crystal, symmetry, system, theory, EA [eV]
(100) monoclinic Bi1 F1 O2 Pb1 surface, P21/m, 12.3 Å thick, DFT (PBEsol), 2.83
Cd1 Sb2 Si1, -, "slab model of the (110) surface, thickness: approx. 9 Å, indexing: ordered cell, substitution: P for outermost Sb", r2SCAN meta-GGA, 4.49
Ac1 I1 Pt1, -, "V_Pt^{×} center in a sheet, supercell size: 24 atoms", r2SCAN+rVV10, 4.26
Al2BPAs2, P3m1, "(11-20) surface, 9.4 Å film", vdW-DF, 4.24
(11-20) trigonal Cd2 P2 Ra1 surface, P-3m1, 11.0 Å thick, N12-SX, 2.72
Re1 S4 Zr1, -, free-standing 2D crystal, HSE06 hybrid DFT, 5.79
(100) monoclinic S2 Zr1 surface, P21/m, 19.2 Å thick, HSE06 hybrid DFT, 4.62
(110) tetragonal Li1 Se2 Tl1 surface, I-42d, 4.2 Å thick, DFT-LDA, 4.31
(11-20) rhombohedral Rb4 Se1 Te1 surface, R-3m, 11.6 Å thick, DFT-LDA, 2.35
(100) tetragonal As2 Ba1 Mg2 surface, I4/mmm, 17.2 Å thick, DFT-LDA, 3.60
Hg3 S4 Zn1, -, "slab model of the (010) surface, thickness: approx. 8 Å, indexing: ordered cell", DFT-LDA, 4.77
Ca2 Mn1 O4, -, "slab model of the (010) surface, thickness: approx. 14 Å, indexing: ordered cell, substitution: Pb for outermost Ca", HSEsol, 3.56